Calculated properties

diffusion of the pair of substitutional S and a vacancy on Ru sites along the Σ5 (210)[001] symmetric tilt grain boundary in CsCl-type RuAl
functional: GGA-PBEsol
remark: not checked against measurements; the defect's lowest form includes an antisite, and might come apart
E_segr vs the same defect in bulk RuAl (<0 = bound): -1.97 eV